DFT results

With DFT-r2SCAN, we obtain for K4NiP2 (space group R-3m) (remark: not the ground state) a cell volume per atom of 32.9 Å3/atom. With PET-OMat-S (machine-learned potential), we obtain for TiVCr2N4 (space group No. 25) (at 1.5 GPa) a cell volume per atom of 8.8 Å3/atom. Calculations on Cs2Ag2ZrSe4 (space group P1) with DFT-PBEsol yield a cell volume per atom of 31.9 Å3/atom. Calculations on Fe2TeS6 (space group No. 136) (at 20 GPa) with DFT-r2SCAN yield a net spin moment of 0.33 μB per atom. With MEAM (force field), we obtain for Mn3Fe3Co2Ni2 (space group No. 99) (ε_biax = -2.25% in the (001) plane, all other strains zero) a strain energy Es of 14.87 meV/atom and an average in-plane stress (tensile positive) of -9.631 GPa. Calculations on Pd5Cu3 (space group No. 107) (lattice fixed to that of Ag5Cu3) with DFT-r2SCAN yield a density of states within about 0.2 eV of the Fermi energy of 0.983 states/eV per atom, a shear modulus (VRH average) of 34.05 GPa, a Hill-averaged Young's modulus of 91.51 GPa, a C11 of 126.0 GPa, a C12 of 77.93 GPa and a C13 of 88.35 GPa. Calculations on Ga2Al2As3Sb (space group No. 160) with MS2 yield a formation energy of -0.35 eV/atom. With HISS, we obtain for Mn4FePtNi4 (space group No. 83) (remark: doubtful: it relaxed to a cell whose proportions differ from the given one's by over 8%) a calculated bandgap energy of 0.00 eV. With rVV10, we obtain for Nb2Se (space group No. 129) (remark: without LO-TO splitting) a highest Γ-point phonon frequency of 252 cm⁻¹. Calculations on LaNiO6Cl (space group No. 149) with r2SCAN+rVV10 (remark: not the ground state) yield a cell volume per atom of 11.8 Å3/atom. Calculations on V5Ru3 (space group P4/mmm) with WC yield a density of states within about 0.2 eV of the Fermi energy of 1.102 states/eV per atom. Calculations on MnGa2SbO8 (space group No. 65) (at 10 GPa) with DFT-r2SCAN yield an a of 6.232 Å, a unit-cell edge length b of 6.339 Å, a lattice constant c of 5.931 Å, a density of 6.295 g/cc, a mean nearest-neighbor separation of 1.879 Å and a minimum first-shell distance around O of 1.823 Å. With DFT-PBEsol, we obtain for MnB (space group Cmcm) (-1.6% biaxial strain in the (010) plane) a calculated bandgap energy of 0.00 eV. Experiment gives unstrained MnB (Pnma) a band gap of 0 eV (a metal, no gap). Calculations on In2CoNiSn2 (space group No. 160) (biaxial ε∥ = +1.6%, (11-20) plane) with r2SCAN-L yield a density of states within about 0.2 eV of the Fermi energy of 0.589 states/eV per atom. Calculations on CH3SnNO (space group Pnma) with HSE06+BSE yield a binding energy of the lowest zero-momentum exciton of 2.004 eV, a lowest dipole-allowed exciton energy of 4.903 eV and a n(589 nm) with excitonic effects of 1.855. Calculations on Y2ScInN4 (space group No. 25) with DFT-HSE06 yield a formation energy of -1.39 eV/atom.